Within r2SCAN, a substitutional Ru impurity (Ru_Si) in elemental silicon-I (neutral) is found to have an on-site force constant of Ru (in any direction) of 17.5 eV/Å².